DFT results

Q: What does r²SCAN give for TlMo6Se8 [R-3]?
A: The elastic modulus c11 is 61.1 GPa, the elastic modulus c12 is 32.6 GPa, the elastic modulus c13 is 25.3 GPa, the elastic modulus c33 is 127 GPa, the elastic modulus c44 is 22.1 GPa and the elastic modulus c14 is 6.5 GPa.